CdZnO2 [Pna21], (010) surface, 6.9 Å film; MACE-MPA-0+D3(BJ) (machine-learned potential); γ_surf 1.03 J/m2